Computed values

1. C1 Hf3 N4 Nb2 (space group R-3m, no. 166), Nb_{Hf}^{×} center (site 2 of 2), 40-atom supercell, referenced to the pure elements: GGA-PBEsol energy of formation 1.3 eV